First-principles data

## HfCl4 on AlN(10-10) with each top-layer Al capped by one F and each top-layer N by one H, coverage 1.08 × 10¹⁴ cm⁻², molecular state
r²SCAN+rVV10 results
remark: not checked against measurements
E_ads (negative for stable adsorption): -1.39 eV

## Mo(C6H6)2 adsorbed on amorphous SiO2 with 2.1 OSiMe3 and 2.1 OH per nm², coverage 0.69 per nm², intact
RPBE-D3//r²SCAN+rVV10 results
remark: not checked against measurements; one small patch, and a learned potential made the glass; the surface is metastable, as it has a lower form
E_ads (negative for stable adsorption): -0.76 eV

## HfI4 adsorbed on the hydroxylated α-Al2O3 (0001) surface (15.3 bridging OH nm⁻²), coverage 0.73 × 10¹⁴ cm⁻², molecular state
r²SCAN+rVV10 results
remark: not checked against measurements
E_ads (negative for stable adsorption): -2.79 eV

## Si(OEt)4 adsorbed on a free sheet of graphene, coverage 0.77 × 10¹⁴ cm⁻², molecular state
rev-vdW-DF2//r²SCAN+rVV10 results
remark: not checked against measurements
E_ads (negative for stable adsorption): -0.71 eV

## Mo(CO)6 on monoclinic HfO2(001) after fluorination to 7.6 bridging F per square nanometre, coverage 0.95 × 10¹⁴ cm⁻², molecular state
RPA+rSE@PBEsol//r²SCAN+rVV10 results
remark: not checked against measurements; one of several forms of this termination; the surface is metastable, as it has a lower form
E_ads (negative for stable adsorption): -1.00 eV

## Rh(211) with adsorbed Rh(CH2CHCH2)3
RPBE//rev-vdW-DF2 results
remark: the same calculation in rev-vdW-DF2 missed its lab check; some starts fell apart, so it may be short-lived
adsorption energy (negative values indicate binding): -1.69 eV
formation energy w.r.t. Rh(s) + CH4(g) + H2(g): 9.81 eV

## Mo(110) with adsorbed BH2Cl
r²SCAN+rVV10//rev-vdW-DF2 results
remark: the same calculation in rev-vdW-DF2 missed its lab check
adsorption energy (negative values indicate binding): -2.97 eV
E_f [BH3(g)/HCl(g)/H2(g) reference]: -3.91 eV

## Mo(CO)6 on the unhydroxylated, clean rutile TiO2(110) slab, coverage 0.87 × 10¹⁴ cm⁻², molecular state
HSE06-D3//r²SCAN+rVV10 results
remark: not checked against measurements; depends on the slab's thickness
E_ads (negative for stable adsorption): -1.06 eV

## SiH4 adsorbed on TiN(111) whose next N layer is made up entirely of O, with one H per three O, attached to O, coverage 1.08 × 10¹⁴ cm⁻², molecular state
r²SCAN+rVV10 results
remark: not checked against measurements; an idealized termination
E_ads (negative for stable adsorption): -0.31 eV

## Cu(hfac)2 adsorbed on Al-terminated θ-CuAl2(001) precovered with 3.8 C2H5 per nm², 1.83 nm² cell, hfac: hexafluoroacetylacetonate
rev-vdW-DF2 results
remark: this method missed its lab check on clean surfaces; the surface itself rearranges
adsorption energy (negative values indicate binding): -4.27 eV

## Hf(OMe)4 adsorbed on bare Cu2O(111), coverage 0.81 × 10¹⁴ cm⁻², molecular state
rev-vdW-DF2//r²SCAN+rVV10 results
remark: not checked against measurements; counts from the monomer, though the vapour can be largely dimers
E_ads (negative for stable adsorption): -2.91 eV

## ZrCl4 on clean Pt(111), coverage 0.94 × 10¹⁴ cm⁻², molecular state
vdW-DF2 results
remark: the same calculation in r2SCAN+rVV10 missed its lab check
E_ads (negative for stable adsorption): -0.90 eV

## AlMe2Cl adsorbed on hydroxylated bixbyite In2O3(111), with 3.4 bridging OH per nm², coverage 0.56 per nm², intact
rev-vdW-DF2//r²SCAN+rVV10 results
remark: not checked against measurements; counts from the monomer, though the vapour can be largely dimers; at best metastable, as a reacted form is lower in r2SCAN+rVV10
E_ads (negative for stable adsorption): -2.28 eV

## Hf(NMe2)4 adsorbed on β-Si3N4(0001) with 6.0 F and 6.0 NH per nm², coverage 0.67 × 10¹⁴ cm⁻², molecular state
RPBE-D3//r²SCAN+rVV10 results
remark: not checked against measurements
E_ads (negative for stable adsorption): -0.62 eV

## cyclo[C(CH3)CH2CH2CH2CH] adsorbed on Ir(211)
r²SCAN+rVV10//rev-vdW-DF2 results
remark: the same calculation in rev-vdW-DF2 missed its lab check
adsorption energy (negative values indicate binding): -2.64 eV
formation energy ΔE_f with respect to gaseous CH4 and H2: 3.30 eV

## tBuCOOH adsorbed on Ru(0001), with a full layer of H in fcc hollows, coverage 0.99 × 10¹⁴ cm⁻², molecular state
r²SCAN+rVV10 results
remark: not checked against measurements
E_ads (negative for stable adsorption): -0.52 eV